DFT results

Crystal  Symmetry  System  Functional  Remark  Result
tetragonal Mg-La-Pd-Zn compound MgLaPd2Zn(100) surface  I-4m2, No. 119  film thickness 8.0 Å  r2SCAN+SOC  doubtful  electronic DOS in a window of about ±0.2 eV centered on the Fermi energy 0.503 states/eV per atom
tetragonal Ir-Co compound Ir4Co  I4/m, No. 87  -  GGA-PBEsol  -  unit-cell edge length a 5.958 Å; unit cell dimension c 3.765 Å; ρ_calc 20.57 g/cc; average nearest-neighbor distance 2.646 Å; shortest interatomic distance d_min 2.643 Å
orthorhombic SnGe3 (tin germanide)  Pmm2, No. 25  -  r2SCAN+D3(BJ)-ATM  -  volume per atom 25.5 A^3/atom
D022 titanium trialuminide  I4/mmm, No. 139  gold dopant on an aluminum site (site 1 of 2), 1 in every 27 substituted  r2SCAN meta-GGA  -  substitution energy 0.77 eV